PBEsol gives cubic AlFe₂Ge (space group Fm-3m) a mean atomic volume of 11.3 Å3/atom.
PET-OMat-S (machine-learned potential) gives Pt2NiGe (space group Fmmm) an E_f of -0.32 eV atom⁻¹.
PBEsol gives tetragonal B₄InP₄Sb (space group I-4) (remark: without LO-TO splitting) a highest Γ-point phonon frequency of 710 cm^-1.
r²SCAN gives tetragonal O₃Y₂Zr (space group I4/mmm) a lowest optical-branch frequency at the BZ center (negative for an imaginary mode) of 112.5 cm^-1.
WC gives rhombohedral CdPb₂S₅Sn₂ (space group R-3m) (+1.5% equibiaxial strain in (0001)) a calculated band gap E_g of 0.18 eV.
PET-MAD-S 1.6+D3(BJ) (machine-learned potential) predicts that NaLuPoTe (space group R-3m) has an E_f of -1.37 eV atom⁻¹.
LDA predicts that tetragonal CsFH₂Sr (space group P4/mmm) (P = 0.5 GPa) has a calculated lowest direct band-gap energy E_dir of 2.154 eV.
PBEsol predicts that tetragonal Ag₂BaBr₈ (space group I422) has a calculated density of 4.805 g/cm³, a mean nearest-neighbour distance of 2.575 Å, a lattice parameter a of 7.606 Å and an average distance from the Br site to its first coordination shell of 2.510 Å.
HSE06 predicts that cubic La₃S₄Sc (space group Pm-3m) has a calculated band gap E_g of 0.00 eV.
HISS gives monoclinic As₃Au₄Ba₂Ca₂P (space group Cm) (P = 1 GPa) a calculated band gap E_g of 0.00 eV.
r²SCAN predicts that rhombohedral Ga₂P₂Sr (space group R-3m) (remark: without LO-TO splitting) has a highest Γ-point phonon frequency of 317 cm^-1.
LDA predicts that CaLa2AlO (space group P4/mmm) has an E_f of -1.48 eV atom⁻¹.